Simulation summary

| crystal | system | functional | remark | vacuum-referenced energy of the slab's lowest unoccupied state after reaction and desorption of any volatile product [eV] |
|---|---|---|---|---|
| Si(111) with a single hydrogen atom chemisorbed on each first-layer silicon atom | etch step (*Si)3Si• + SF6(g) → (*Si)3SiF + SF5(g) (the dangling bond taking F from SF6), simulation box with 1.15 nm² in-plane area | r2SCAN+rVV10 | its k-points omit Γ, so the gap may be too wide | -3.83 |